Simulation summary

## β-Si3N4 in P63/m, As on N's site, 6h N site, neutral, As relaxed off the site, averaged over directions
HSE06 (partly with r²SCAN force constants) + T-matrix and Boltzmann transport results
remark: the same calculation in r2SCAN missed its lab check; may not be converged in the phonon mesh; this method makes the pure crystal's conductivity far too high; a defect's relative effect may be much too large
defect concentration for a 10% reduction in lattice thermal conductivity at 300 K: 3e+18 cm^-3
defect concentration for a 50% reduction in lattice thermal conductivity at 300 K: 4.4e+19 cm^-3

## interstitial O in a bcc Mo Σ27 (1 -4 1)/(-11 -4 5) asymmetric GB with 35.4° misorientation, site ranked 74 of 87 by stability with a machine-learned interatomic potential (1 = most stable), 0.79 solute atoms/nm²
LAK + Landauer transport results
remark: the same calculation in r2SCAN missed its lab check on pure metals' clean boundaries
segregation-induced change in GB specific resistance: 0.065 fΩ m²
area-specific resistance: 1.06 fΩ m²
mean electron reflectance with the (1 -4 1) grain as the incident side: 55.9 %
mean electron reflectance with the (-11 -4 5) grain as the incident side: 55.1 %
Landauer conductance divided by cross-sectional area: 0.5229 ×10¹⁵ S/m²

## the gas-phase protolysis Pt(MeCp)(CH3)3 + HI → Pt(MeCp)(CH3)2I + CH4
r²SCAN-D4//ωB97X-D3(BJ) results
remark: the same calculation in ωB97M-V missed its lab check on activation energies
singlet TS enthalpy at 298 K with respect to the isolated reactants (step 2 of 2): 61.9 kJ mol⁻¹

## the aqueous cleavage of the Si-Br bond of SiH3-Br by water, 3 further explicit waters, in pure water, associative path
ωB97M-V/C-PCM//B3LYP-D4 results
remark: this method missed its lab check; no saddle was found, so a constrained structure stands in for it; in ωB97M-V/SMD it lies below a neighboring minimum, so is no barrier from that side
ΔG‡(TS1) vs. separated reactants (Si–O formation, 25 °C): 21.7 kJ mol⁻¹